Calculated properties

- YLuH₄S₄Cl₂ (Pm): AM05 volume 17.9 Å^3/atom
- Ca4AlAs (P4/mmm): DFT (LDA) volume 29.8 Å^3/atom